Simulation summary

We ran a learned potential, which relaxed it where DFT didn't on Sr3LaAl8 (space group P4mm) and found that its volume, as a learned potential alone relaxes it is 25.37 Å³ per atom, its formation energy, as a learned potential alone relaxes it is -0.310 eV per atom and its energy above rivals, as a learned potential alone relaxes it is 54 meV per atom.
We ran a learned potential, which relaxed it where DFT didn't on CsWPt5Tl2 (space group P4/mmm) and found that its volume, as a learned potential alone relaxes it is 22.08 Å³ per atom, its formation energy, as a learned potential alone relaxes it is -0.192 eV per atom and its energy above rivals, as a learned potential alone relaxes it is 30 meV per atom.
We ran the learned potential PET-MAD, at its own relaxed structure and not DFT's on Ca4La2Se7 (space group P-1) and found that its volume, as a learned potential alone relaxes it is 29.26 Å³ per atom, its formation energy, as a learned potential alone relaxes it is -2.288 eV per atom and its energy above rivals, as a learned potential alone relaxes it is 43 meV per atom.
We ran a learned potential, which relaxed it where DFT didn't on BiRhTe (space group P31m) and found that its volume, as a learned potential alone relaxes it is 23.95 Å³ per atom, its formation energy, as a learned potential alone relaxes it is -0.280 eV per atom and its energy above rivals, as a learned potential alone relaxes it is 145 meV per atom.
When CsCuTiBr6 (space group P1) is calculated with the learned potential PET-MAD, at its own relaxed structure and not DFT's, the volume, as a learned potential alone relaxes it is 31.71 Å³ per atom, the formation energy, as a learned potential alone relaxes it is -1.326 eV per atom and the energy above rivals, as a learned potential alone relaxes it is 17 meV per atom.
When Hf2TiRe (space group Fm-3m) is calculated with the learned potential PET-MAD, at its own relaxed structure and not DFT's, the volume, as a learned potential alone relaxes it is 18.06 Å³ per atom, the formation energy, as a learned potential alone relaxes it is -0.173 eV per atom and the energy above rivals, as a learned potential alone relaxes it is 54 meV per atom.
We ran a learned potential, which relaxed it where DFT didn't on Zr2Bi2N (space group P-3m1) and found that its volume, as a learned potential alone relaxes it is 21.45 Å³ per atom, its formation energy, as a learned potential alone relaxes it is -0.921 eV per atom and its energy above rivals, as a learned potential alone relaxes it is 64 meV per atom.
When CdZnSiO4 (space group I212121) is calculated with a learned potential, which relaxed it where DFT didn't, the volume, as a learned potential alone relaxes it is 12.30 Å³ per atom, the formation energy, as a learned potential alone relaxes it is -2.266 eV per atom and the energy above rivals, as a learned potential alone relaxes it is 39 meV per atom.